Calculated properties

Compound, System, Theory, Remark, Surface stress along the 5.08 Å cell edge (tensile positive) [N/m], Tension-positive surface stress at right angles to the cell's 5.08 Å side [N/m], Magnitude of the surface stress fxy (x along the 5.08 Å cell edge) [N/m]
a free-standing (110) film of 8 cation layers cut from polar orthorhombic (Pca21) ZrO2, "polar axis c, with 3 × (O replaced by 2 F) on each face per 37 Å² cell", r2SCAN+rVV10, not checked against measurements; it may have no barrier to the lower form; only metastable, -0.70, -1.68, 0.01